DFT results

[AM05] V₄N₅ (I4/m): average DOS within approximately ±0.4 eV of the Fermi level = 0.561 states/eV per atom
[DFT-LDA] LaIrGe, (001) film, about 10 Å thick (on the ordered crystal's own axes): average DOS within approximately ±0.2 eV of the Fermi level = 0.592 states/eV per atom
[HSE06 hybrid DFT] CdHg2SeTe2 (Cmc21), (010) surface, 7.8 Å film: EA = 4.04 eV
[GGA-PBEsol] ReTl₂Cl₆ (Fm3̄m) (remark: not the ground state): computed largest eigenvalue gap in the neighborhood of the Fermi level = 0.577 eV, computed energy of the lowest unoccupied state relative to the highest occupied state = 0.577 eV